DFT results

Crystal & Symmetry & Case & Theory & Remark & Result \\
\hline
CoPdNi2 & I-4m2, no. 119 & - & PBEsol+DMFT & - & theoretical VBM–CBM gap 0.00 eV \\
AgCuIn2TeS3 & Cm & - & GGA-PBEsol & - & V/N 24.2 Å³/atom \\
L12 Fe3Ga & - & point defect Sn_Ga, 1-in-8 replacement & PBEsol+DMFT & - & largest persistent d-electron local moment in the paramagnet 1.818 μB; max. instantaneous d moment 2.344 μB \\
RbHgBr3 (001) surface & C2/m, no. 12 & 15.3 Å thick film & PET-OMat-S (machine-learned potential) & - & surface energy σ 0.04 J m⁻² \\
K2Mo3As3 & P-6m2, no. 187 & - & BEEF-vdW & - & density of states within about 0.4 eV of the Fermi energy 0.541 states/eV per atom \\
ordered In0.8Ga0.2As (100) surface & I-4, no. 82 & 14.2 Å thick film & HSE & - & CBM depth below vacuum 3.61 eV \\
ScInTe3 & Cmc2_1, no. 36 & - & r²SCAN & doubtful: it includes the strain energy of another functional's geometry & formation enthalpy -0.94 eV per atom \\
Zr2CuZn6 & P-3m1, no. 164 & - & r²SCAN & - & unit-cell edge length a 5.424 Å; lattice parameter c 5.526 Å; crystallographic density Dx 7.528 g/cc; nearest-neighbor distance averaged over all atoms 2.546 Å; shortest nearest-neighbor distance 2.442 Å \\